When CrB-type YSi (space group Cmcm) (+1.6% axial strain in the [100] direction) is calculated with LDA, the density of states within about 0.2 eV of the Fermi energy is 0.519 states/eV per atom, the average band velocity magnitude at EF is 4.374 10⁵ m/s, the strain energy Es is 2.383 meV/atom and the uniaxial stress (tension positive) is 2.332 GPa.
When Ga2AlP3 (space group I-4m2) (+1% biaxial strain in the (001) plane) is calculated with r2SCAN, the strain energy Es is 1.626 meV/atom and the mean biaxial stress (tension positive) is 1.410 GPa.
We ran PBEsol on rhombohedral KTaF6 (potassium tantalum fluoride) (space group R-3m) and found that its static dielectric constant κ is 10.
When orthorhombic PbHg2ZnTeS3 (space group Pmm2) is calculated with HSE06, the computed VBM–CBM gap is 1.8 eV.
When ScZrCuZn (space group P4mm) is calculated with PBEsol, the B0 is 104 GPa.
When monoclinic HfTeS4 (space group C2/m) is calculated with HSE06+D3(BJ), the volume is 22 A^3/atom.
We ran r2SCAN on tetragonal Mg5Co intermetallic (space group P4/mmm) and found that its E_f is 0.1 eV/atom.
When orthorhombic Li3Lu2ScPt3Ge3 (space group Imm2) is calculated with HSE06, the volume is 16 A^3/atom.
When cubic LiMgZrAu intermetallic (space group F-43m) is calculated with PBEsol, the E_f is -0.4 eV/atom.
We ran HSE06 on tetragonal ordered Cs0.25Rb0.75CaAs0.5Sb0.5 (space group I4mm) (remark: doubtful: it includes the strain energy of another functional's geometry) and found that its formation energy referenced to the P4mm phases of Cs2Ca2AsSb and Rb2Ca2AsSb is 1.648 meV/atom.
When orthorhombic Sc3Se2S (space group Cmcm) is calculated with vdW-DF-C09, the E_f is -1.9 eV/atom.
When cubic MgNbCu4 intermetallic (space group F-43m) is calculated with r2SCAN, the E_f is 0.1 eV/atom.
When tetragonal ordered Mg0.5Zn0.5O (space group P4/mmm) (-0.5% axial strain in the [110] direction) is calculated with r2SCAN, the strain energy Es is 0.163 meV/atom and the uniaxial stress (tension positive) is -1.042 GPa.
We ran rVV10 on rhombohedral YCoH6 (yttrium cobalt hydride) (space group R-3m) and found that its E_f is -0.4 eV/atom.
When hexagonal Fe3Ni intermetallic (space group P63/mmc) is calculated with PBEsol+SOC (remark: not the ground state), the density of states within about 0.2 eV of the Fermi energy is 1.314 states/eV per atom, the highest spin moment of any atom is 2.602 μ_B and the maximum absolute site-resolved orbital moment m_orb is 0.062 μ_B.
When monoclinic ordered GaP0.25Sb0.75 (space group Cm) ((001)-plane biaxial strain: -1.6%) is calculated with LDA, the density of states within about 0.2 eV of the Fermi energy is 0.034 states/eV per atom.